{"compound": "famatinite Cu3SbS4", "space_group": "I-42m, No. 121", "system": "Ni_Cu defect (site 1 of 2), 1 in 12", "method": "PBEsol+DMFT", "maximum PM-phase persistent d-shell moment [μ_B]": 0.493, "maximum instantaneous local moment of a d shell [μ_B]": 1.065}
{"compound": "Sr5Pd2Sn", "space_group": "Fmmm, No. 69", "system": "neutral V_Sr defect (3-fold site), 32-atom cell, from the pure elements", "method": "HSE", "remark": "doubtful: it includes the strain energy of another functional's geometry", "formation enthalpy [eV]": 1.3}
{"compound": "(100)-oriented Na2CdSiSe4 surface", "space_group": "I-4, No. 82", "system": "10.0 Å film", "method": "HSEsol", "theoretical min. direct gap [eV]": 2.878}
{"compound": "AlNbO4", "space_group": "P21212", "method": "rev-vdW-DF2", "theoretical max. energy gap near EF [eV]": 2.375, "theoretical occupied-unoccupied gap [eV]": 2.375}